When beta-TaNO in P2_1/c (-3.6% uniaxial strain along [001]) is calculated with PET-OMAD-S (machine-learned potential), the energy relative to the unstrained cell is 16.58 meV/atom and the uniaxial stress, positive in tension is -13.15 GPa.
When indium antimonide is calculated with r2SCAN meta-GGA, the Vickers hardness (empirical estimate) is 3.370 GPa, the longitudinal speed of sound in a polycrystal is 3.607 km/s, the transverse speed of sound in a polycrystal is 2.000 km/s and the elastic Debye temperature is 202.4 K. In the lab, it shows a microindentation hardness of 225 kgf/mm² (zinc blende, 20 g load, PMT-3 microhardness tester), a longitudinal speed of sound of 3.4 km/s, a transverse speed of sound of 1.91 km/s (293 K) and a Debye temperature of 206 K (calorimetric, limit T to 0 K).